DFT results

BeLi<sub>6</sub>O<sub>4</sub> in Pban by HSE06 hybrid DFT -> calculated energy gap 7.20 eV
In<sub>4</sub>HgP<sub>4</sub>S in R3m by HSE06 with spin-orbit coupling -> calculated energy gap 1.13 eV
AuCsSe in Cmcm by r2SCAN+rVV10 -> calculated energy gap 2.03 eV
BiF<sub>3</sub> in Pmmn by r2SCAN meta-GGA -> calculated energy gap 5.21 eV
Ni<sub>2</sub>PbI<sub>3</sub>Cl<sub>3</sub> in P3 by HSE06 hybrid DFT -> calculated energy gap 2.72 eV
TlNaTeO<sub>3</sub> in P3<sub>1</sub> by DD-r2SCANH with spin-orbit coupling -> calculated energy gap 3.52 eV
VO<sub>5</sub>As in P4/n by HSE06 hybrid DFT -> calculated energy gap 3.70 eV
Nb<sub>3</sub>PbS<sub>6</sub> in P6<sub>3</sub>/mcm by r2SCAN meta-GGA -> calculated energy gap 0.00 eV
LaKF<sub>4</sub> in I4<sub>1</sub>/amd by DD-r2SCANH with spin-orbit coupling -> calculated energy gap 12.38 eV
monoclinic celsian Al<sub>2</sub>BaSi<sub>2</sub>O<sub>8</sub> by HSE06 hybrid DFT -> calculated energy gap 6.64 eV
LiHF2 in R-3m by DD-r2SCANH -> calculated energy gap 14.94 eV
AgIBr in Cm by DFT-LDA -> calculated energy gap 0.00 eV